Simulation summary

## Au4K2S3 [#121]
r2SCAN results
average volume per atom: 26.9 Å³/atom